r²SCAN predicts that interstitial C at the asymmetric 61.9° grain boundary (1 -5 5)/(-7 -1 1) (Σ17) in fluorite CoSi2 (site ranked 56 of 107 from the most stable by a learned potential, 0.99 solute atoms per nm²) (remark: not checked against measurements; may depend on the cell's size) has a segregation energy from its most stable site in bulk CoSi2 (negative if bound) of 0.85 eV.